First-principles data

compound & space group & method & elastic Debye temperature [K] \\
\hline
TiZrNiCoO$_{6}$ & R3 & rigid-ion Morse (force field) & 537.2 \\
In$_{6}$As$_{5}$P & Cm & GFN1-xTB (tight binding) & 173.9 \\
CsKPdF$_{6}$ (cesium potassium palladium fluoride) & F$\bar{4}$3m & PET-MAD-S 1.6 (machine-learned potential) & 153.8 \\
ordered Na$_{0.25}$Li$_{0.75}$BO$_{2}$ & P1 & SevenNet-l3i5 (machine-learned potential) & 511.8 \\
LuGaB$_{4}$ (lutetium gallium boride) & Cmmm & GGA-PBEsol & 562.1 \\
ordered Sn$_{0.25}$Ge$_{0.25}$Si$_{0.5}$O$_{2}$ & Pmmm & rigid-ion Morse (force field) & 775.1 \\
ordered Ga$_{0.75}$Al$_{0.25}$Sb & Cm & GGA-PBE & 253.1 \\
ordered GaAs$_{0.5}$Sb$_{0.5}$ & Pmc2$_{1}$ & r2SCAN meta-GGA & 302.2 \\
Sc$_{2}$AgNaTe$_{2}$Se$_{2}$ & P4/mmm & PET-MAD-S 1.6 (machine-learned potential) & 281.2 \\
La2Ni8AlGa & P-6m2 & PET-OMat-S (machine-learned potential) & 352.6 \\
Ti$_{2}$N$_{2}$O & Cmc2$_{1}$ & GGA-PBEsol & 415.5 \\
VNiSi (vanadium nickel silicide) & F$\bar{4}$3m & GGA-PBE & 502.5 \\